Formula	Symmetry	Functional	Remark	Formation energy [eV/atom]
Bi2 Ni9 Zn1	No. 123	SevenNet-0 (machine-learned potential)	-	0.05
Al4 As3 Ga4 P5	No. 25	GGA-PBEsol	-	-0.44
Tl4SiC4	P63mc	LAK	doubtful: it includes the strain energy of another functional's geometry	1.53
manganese germanium nitride (MnGeN2)	No. 194	HSE	-	0.24
Li2 Mn1 Se4 Si1	No. 82	mBEEF	doubtful: it includes the strain energy of another functional's geometry	-0.99
Cd8 Rh1 U2	No. 123	PET-OMat-S (machine-learned potential)	-	0.18
CaScSeS	R3m	BEEF-vdW	-	-1.90
Pd5 Sr1	No. 216	mBEEF	doubtful: it includes the strain energy of another functional's geometry	-0.29
Ge2 Pb2 Si1	No. 8	WC	doubtful: it includes the strain energy of another functional's geometry	0.28
Ru7 Ta1	No. 225	HSE	doubtful: it includes the strain energy of another functional's geometry	-0.07
MgZn7Se8	I-42m	GGA-PBEsol	-	-0.73
Al4 In2 P5 Sb1	No. 156	PET-MAD-S 1.6 (machine-learned potential)	-	-0.50
Mn1 Ni6 Sc4 Ti1	No. 164	r²SCAN	-	-0.43
Cs4Au2PSb	Amm2	TM	-	-0.46
Cu9Hg2Ge	P4/mmm	r2SCAN+SOC	-	0.07
Pb2 Sn1 Te4 Zn1	No. 12	GGA-PBEsol	-	-0.27